monoclinic HfO2 [P21/c], S on O's site next to Sr on Hf's site, charge -1, spin 1/2, on the O site with 3 Hf at a mean 2.08 Å, about C1 symmetry, nucleus: O with 3 Hf at 2.07 to 2.20 Å and 1 Sr at 2.42 Å, 3.02 Å from the atom with the most spin by HSE06 (remark: this charge is never the stable one) => isotropic ¹⁷O hyperfine coupling a -8.83 MHz, axial ¹⁷O hyperfine coupling b (A∥ = a + 2b) -4.03 MHz, quadrupole coupling eQVzz/h of ¹⁷O 0.95 MHz, field-gradient asymmetry η 0.15, net spin on the atom (in its Voronoi cell) 0.028 electrons, net s spin on the atom (in its PAW sphere) 0.001 electrons
alpha-alumina [R-3c], Ta interstitial, charge -1, spin 1, about C1 symmetry, nucleus: O with 4 Al at 1.83 to 1.98 Å, 3.28 Å from the atom with the most spin by r2SCAN on HSE06 geometries (remark: this charge is never the stable one; the ground state is unsure; in a test radical the isotropic part was over 25% off the all-electron value) => isotropic ¹⁷O hyperfine coupling a -11.0 MHz, axial ¹⁷O hyperfine coupling b (A∥ = a + 2b) -1.63 MHz